We ran r2SCAN on La2AgAuIn2Ga4 (C2, #5) (under biaxial strain of +1.6% in the (001) plane) (remark: doubtful) and found that its energy relative to the unstrained cell is 5.201 meV/atom.

We ran PBEsol on Sr3InPO3 (P63/mmc) (remark: without LO-TO splitting) and found that its top optical phonon is 739 cm-1.